First-principles data

crystal	case	functional	remark	layer-resolved out-of-plane cation–anion polar shift (cation layer 1) [Å]	layer-resolved out-of-plane cation–anion polar shift (cation layer 2) [Å]	layer-resolved out-of-plane cation–anion polar shift (cation layer 3) [Å]	layer-resolved out-of-plane cation–anion polar shift (cation layer 4) [Å]	layer-resolved out-of-plane cation–anion polar shift (cation layer 5) [Å]	layer-resolved out-of-plane cation–anion polar shift (cation layer 6) [Å]
a shorted capacitor of wurtzite Al0.67Sc0.33N (0001) between Mo(110) electrodes	8 cation planes thick, ordered alloy with zigzag chains of the rarer cation, bcc Mo strained to fit the film, abrupt single-domain model, with Ta in place of the metal of the electrode's first plane at its top interface, polarized away from the top interface, planes counted from the interface that the polarization points away from	r2SCAN+rVV10	not checked against measurements	0.56	0.52	0.53	0.53	0.53	0.53
wurtzite Zn0.67Mg0.33O(0001) sandwiched between short-circuited Mo-terminated MoN(0001) electrodes	8 cation planes thick, ordered alloy with zigzag chains of the rarer cation, NiAs-type MoN strained to fit the film, single domain, planes counted from the interface that the polarization points away from	r2SCAN+rVV10	not checked against measurements; an interface reacted	0.93	0.61	0.61	0.61	0.60	0.58
a shorted capacitor of wurtzite Al0.67Sc0.33N (0001) between Pt(111) electrodes	8 cation planes thick, ordered alloy with zigzag chains of the rarer cation, fcc Pt strained to fit the film, abrupt single-domain model, with Ga in place of all the outermost cations at its top interface, polarized toward the top interface, planes counted from the interface that the polarization points away from	r2SCAN+rVV10	not checked against measurements	0.44	0.52	0.52	0.52	0.51	0.50